Simulation summary

zinc-blende aluminum monophosphide (space group F-43m), N interstitial defect (N_{i}) by DFT-r2SCAN → Bader charge of the N atom (defect charge +2) -2.10 e, Bader charge of the N atom (defect charge 0) -2.27 e, Bader charge of the N atom (defect charge -1) -2.22 e